Simulation summary

| compound | symmetry | case | observed | functional | remark | specific surface energy [J/m²] |
|---|---|---|---|---|---|---|
| Mo2C | Pbcn | (001) surface, 10.4 Å film | - | PBE | doubtful: it includes the strain energy of another functional's geometry | 3.3 |
| ordered Zr₀.₅Ti₀.₅O₂(010) | #11 | 3.8 Å thick film | - | r2SCAN | - | 0.5 |
| Co₂ZrSi₂(100) | #139 | 7.4 Å thick film | - | PBE | doubtful: it includes the strain energy of another functional's geometry | 2.6 |
| AgLiCl₂(101̄0) | #166 | 5.4 Å thick film | - | MACE-MPA-0 (machine-learned potential) | - | 0.2 |
| In | Im-3m | (110) surface, 13.5 Å film | In (I4/mmm): mean surface energy 0.63 J/m² (generally measured just below the melting point) | PBE | - | 0.3 |
| TiAl2 | I41/amd | (001) surface, 12.0 Å film | - | revPBE | doubtful: it includes the strain energy of another functional's geometry | 1.5 |
| ScMnNi₂P₂(010) | #26 | 13.7 Å thick film | - | PBEsol | - | 1.9 |
| Ti2NbN3 | I4/mmm | (001) surface, 12.8 Å film | - | PBE | doubtful: it includes the strain energy of another functional's geometry | 1.3 |
| VGeO₄(010) | #65 | 6.4 Å thick film | - | PBE | - | 0.3 |
| rock-salt RbH | Fm-3m | (110) surface, 16.8 Å film | - | TPSS | doubtful: it includes the strain energy of another functional's geometry | 0.2 |
| corundum-type indium(III) oxide(0001) | #167 | 12.1 Å thick film | - | MACE-MPA-0 (machine-learned potential) | - | 1.1 |
| NaCrSe₂(112̄0) | #166 | 5.6 Å thick film | - | SevenNet-0 (machine-learned potential) | - | 0.6 |
| Al5N3As2 | I-4m2 | (100) surface, 5.3 Å film | - | vdW-DF | doubtful: it includes the strain energy of another functional's geometry | 1.2 |
| WZrSi₂(010) | #26 | 15.0 Å thick film | - | PBE | - | 1.9 |
| HfSnS₄(110) | #74 | 5.2 Å thick film | - | PET-OMAD-S (machine-learned potential) | - | 0.4 |
| barium manganese arsenide(101) | #139 | 11.2 Å thick film | - | AM05 | not the ground state; doubtful: it includes the strain energy of another functional's geometry | 1.0 |
| stannic oxide(0001) | #152 | 10.4 Å thick film | - | PBE | - | 0.6 |
| wurtzite AlN | P63mc | (10-10) surface, 5.4 Å film | - | PBE+D3(BJ) | doubtful: it includes the strain energy of another functional's geometry | 2.5 |
| perovskite barium zirconium sulfide(001) | - | 14.1 Å thick film | - | MACE-MPA-0 (machine-learned potential) | - | 0.4 |
| α-beryllia(112̄0) | - | 10.8 Å thick film | - | SCAN | doubtful: it includes the strain energy of another functional's geometry | 1.6 |
| ordered Sn₀.₅Si₀.₅O₂(010) | #7 | 5.3 Å thick film | - | LAK | doubtful: it includes the strain energy of another functional's geometry | 0.8 |
| sodium bismuth sulfide(112̄0) | #166 | 6.1 Å thick film | - | optB88-vdW | - | 0.8 |
| zinc germanium nitride(112̄0) | #156 | 8.0 Å thick film | - | PET-MAD-S 1.6 (machine-learned potential) | - | 1.3 |
| antifluorite magnesium stannide(110) | - | 9.5 Å thick film | - | PBEsol | - | 0.7 |
| Li₂ScAg₂(110) | #12 | 6.9 Å thick film | - | PBEsol | - | 1.0 |
| Zr₂CAl MAX phase(101̄0) | #194 | 14.2 Å thick film | - | PBEsol | - | 2.4 |
| tetragonal rutile vanadium dioxide(001) | - | 8.2 Å thick film | - | LDA | - | 1.5 |
| Hg₃S₂Te(112̄0) | #156 | 4.3 Å thick film | - | PET-OMAD-S+D3(BJ) (machine-learned potential) | - | 0.3 |
| SrCa3O4 | R-3m | (11-20) surface, 3.4 Å film | - | SevenNet-l3i5 (machine-learned potential) | - | 1.0 |
| NbWMo | Fmm2 | (010) surface, 4.5 Å film | - | PBE | doubtful: it includes the strain energy of another functional's geometry | 2.8 |
| Sc₂In₂AlN₅(010) | #44 | 9.1 Å thick film | - | SevenNet-0 (machine-learned potential) | - | 0.6 |
| alpha-tungsten diphosphide(110) | - | 5.8 Å thick film | - | LDA | doubtful: it includes the strain energy of another functional's geometry | 1.8 |